Simulation summary

Within r2SCAN, BaBr₂F₈ in I-4, #82 is found to have a bulk modulus of 20 GPa.
Within r²SCAN+rVV10, Rb2Ag2ZrS4 in C222 is found to have a valence-band separation Ev1 − Ev2 of 0.20 eV.
Within r2SCAN, Ba3MgRhO6 in R-3c is found to have a modulus of rigidity (G) of 49.5 GPa, a Young's modulus E of 129 GPa, a Poisson ratio of 0.30, a mass per unit volume of 6.28 g/cm3, a bulk modulus B of 108 GPa and an elastic anisotropy index Aᵁ of 0.41.
Within r2SCAN, CrNb2Se4 in C2/m is found to have a worst-axis ρ0λ of 126 ×10⁻¹⁶ Ω m².
Within r2SCAN, Sr2Zn3Al in P-6m2 is found to have an average volume per atom of 25.5 Å³/atom.
Within r²SCAN+U, the barium manganese plutonium oxide Ba₄Mn₃PuO₁₂ in C2/m, #12 is found to have an electron effective mass along b of 4.8 m_0 and a me* along c of 21 m_0.
Within r²SCAN+rVV10 shifted to the HSE06 gap, SiSF₂ in Pnna, #52 is found to have a photon energy at which the direct absorption coefficient reaches 1 μm⁻¹ of 5.90 eV, a theoretical absorption edge offset above Eg of 0.57 eV, a photon energy at which the direct absorption coefficient reaches 10 μm⁻¹ of 6.22 eV, a direct-transition absorption coefficient α(589 nm) of 0.00 per μm and an ideal solar cell efficiency for a 0.5 μm thick absorber with direct absorption only of 0.0 %.
Within r2SCAN, the magnesium ruthenium silicide MgRuSi in Fmmm, #69 is found to have a Ru 4d partial density of states at the Fermi level per eV per Ru atom of 0.11 and a Si 3p partial density of states at the Fermi level per eV per Si atom of 0.086.
Within r2SCAN, Mn₄NiIrAl₂ intermetallic in P-4m2, #115 is found to have a magnetic moment per atom of 0.17 μB/atom.
Y₈CN₃ in R-3m, #166 was studied in r²SCAN+rVV10, where its worst-axis ρ0λ equals 419 ×10⁻¹⁶ Ω m².
C₂₂H₂₉BO₄ in P1, #1 was studied in HSE06, where its theoretical bandgap energy equals 4.04 eV.
Within r2SCAN, BaPdZnIn2 in P4/nmm is found to have an enthalpy of formation of -0.53 eV atom⁻¹.
the bismuth ruthenium oxide Bi₇Ru₃O₁₈ in Cm, #8 was studied in r2SCAN, where its dNN(Ru–O) equals 1.86 Å and its dNN(Bi–O) equals 2.06 Å.
the barium magnesium zinc silicide Ba₂MgZn₄Si₃ in P-4m2, #115 was studied in r2SCAN, where its modulus of rigidity (G) equals 40.4 GPa, its Young's modulus E equals 98.5 GPa, its Poisson ratio equals 0.22, its mass per unit volume equals 5.01 g/cm3, its bulk modulus B equals 58.4 GPa and its elastic anisotropy index Aᵁ equals 0.20.
Within r²SCAN+U, FePa(PO₄)₂ in P-1, #2 is found to have an occupation n_3d per Fe atom of 6.1, an occupied Fe 3d band center relative to the valence band maximum of -4.22 eV, an occupation n_6d per Pa atom of 1.3, an occupied Pa 6d band center relative to the valence band maximum of -6.27 eV, an occupation n_5f per Pa atom of 1.7 and an occupied Pa 5f band center relative to the valence band maximum of -1.71 eV.
BaSr₄In₂ intermetallic in R-3m, #166 was studied in r2SCAN, where its interband ε2 at 0.5 eV equals 43, its interband ε2 at 0.75 eV equals 25, its interband ε2 at 1 eV equals 22, its interband ε2 at 1.25 eV equals 21, its interband ε2 at 1.5 eV equals 18 and its interband ε2 at 2 eV equals 14.
NbRhGa intermetallic in P6₃/mmc, #194 was studied in r2SCAN, where its worst-axis ρ0λ equals 15.2 ×10⁻¹⁶ Ω m².
Pt₉InSn₂ intermetallic in P4/mmm, #123 was studied in r2SCAN, where its volume-specific absorption cross-section σ_abs/V of a small sphere in H₂O (400–700 nm) equals 10 μm²/μm³ and its volume-specific absorption cross-section σ_abs/V of a small sphere in H₂O (700–1350 nm) equals 2.1 μm²/μm³.
Sr2Ta2O7 in Cmcm was studied in r²SCAN shifted to the HSE06 gap, where its static index of refraction (electronic only) equals 1.99, its ion-clamped dielectric constant equals 3.95, its refractive index n (λ = 589 nm) equals 2.03, its birefringence in the long-wavelength limit equals 0.048, its Δn(589 nm) equals 0.052 and its Abbe number (νd) equals 33.
V₆CrRu intermetallic in Cmmm, #65 was studied in r2SCAN, where its bulk modulus equals 225 GPa.
Cu₈In₃Sn intermetallic in P3m1, #156 was studied in r2SCAN, where its worst-axis ρ0λ equals 16.5 ×10⁻¹⁶ Ω m².
Sc5TiC4 in C2/m was studied in r2SCAN, where its elastic tensor component C11 equals 254 GPa, its elastic tensor component C12 equals 66.7 GPa, its elastic tensor component C13 equals 54.9 GPa, its elastic tensor component C22 equals 268 GPa, its elastic tensor component C23 equals 46.1 GPa and its elastic tensor component C33 equals 207 GPa.
the uranium americium oxide U₂AmO₆ in P2, #3 was studied in r²SCAN+U, where its dNN(U–O) equals 2.13 Å and its dNN(Am–O) equals 2.38 Å.
Within r2SCAN, PdTeSe₂ in P2/c, #13 is found to have a volume-specific absorption cross-section σ_abs/V of a small sphere in H₂O (400–700 nm) of 21 μm²/μm³ and a volume-specific absorption cross-section σ_abs/V of a small sphere in H₂O (700–1350 nm) of 4.6 μm²/μm³.